First-principles data

compound & space group & method & remark & result \\
\hline
BeHgSiSe4 & I-4 & r2SCAN meta-GGA & - & E_form -0.5 eV/atom \\
U₂Fe₃Al & P6₃/mmc & DFT (PBEsol) & doubtful & incompressibility 167 GPa \\